HSE06 on r2SCAN geometries run on substitutionally W-doped MgZnO2 (Pmc21, 12.5% of Mg sites, 2.6×10²¹ cm⁻³), atomically ordered alloy, neutral dopants on a regular lattice, r2SCAN cell of the dopant-free crystal, SOC off (remark: not checked against measurements) finished: calculated host Eg without dopants = 3.845 eV
HSE06 on r2SCAN geometries run on Ge (Fd-3m) with S on 3.12% of the Ge sites (1.4×10²¹ cm⁻³), periodic array of neutral dopants, at the undoped r2SCAN lattice, no spin-orbit coupling, conduction band edge taken at L (remark: not checked against measurements; the band edge that is followed isn't the host's outermost in this method) finished: calculated host Eg without dopants = 0.733 eV
HSE06 on r2SCAN geometries run on 3C-SiC crystal (F-43m) with 1.5×10²¹ cadmium atoms per cubic centimeter incorporated on 3.12% of its carbon sites, regularly spaced neutral dopants, constrained to the pristine r2SCAN cell, no SO coupling (remark: not checked against measurements) finished: calculated host Eg without dopants = 2.223 eV, calculated doping-induced band gap change between the host-like band edges = 0.364 eV
TASK on r2SCAN+rVV10 geometries run on 2H-MoTe2 (P63/mmc) with As on 1% of the Te sites (2.6×10²⁰ cm⁻³), bulk layered crystal, periodic array of neutral dopants, at the undoped r2SCAN+rVV10 lattice, no spin-orbit coupling (remark: not checked against measurements) finished: calculated host Eg without dopants = 1.086 eV
r2SCAN on r2SCAN+rVV10 geometries run on Se-doped 2H-MoTe2 (P63/mmc) with 1% of Te sites substituted (2.6×10²⁰ cm⁻³), layered bulk, periodic dopants (q = 0), undoped r2SCAN+rVV10 cell, w/o SOC (remark: not checked against measurements) finished: calculated host Eg without dopants = 0.879 eV, calculated minimum filled-to-empty band gap E_gap of the doped material across the Brillouin-zone sampling points = 0.869 eV
HSE06 on r2SCAN geometries run on Cl-doped cubic SrTiO3 (Pm-3m) with 2.08% of the O sites substituted (1.0×10²¹ cm⁻³), regularly spaced neutral dopants, constrained to the pristine r2SCAN cell, no SO coupling (remark: not checked against measurements) finished: calculated host Eg without dopants = 3.306 eV
HSE06 on r2SCAN geometries run on hexagonal SiC (4H, P6₃mc) containing 7.6×10²⁰ Se atoms/cm³ in place of 1.56% of the Si atoms, periodic supercell, dopant charge state q = 0, k site next to 4 C, undoped r2SCAN cell parameters, site point group 3m, SOC not included (remark: not checked against measurements) finished: calculated host Eg without dopants = 3.136 eV
r2SCAN meta-GGA run on Zn2SnO4 (P4122) with 6.25% of the Zn sites occupied by In (1.5×10²¹ cm⁻³), r2SCAN cell dimensions of the dopant-free crystal, periodic neutral dopants on 6-coordinate sites with O ligands, local point group 2, spin-orbit effects excluded (remark: not checked against measurements) finished: calculated host Eg without dopants = 2.006 eV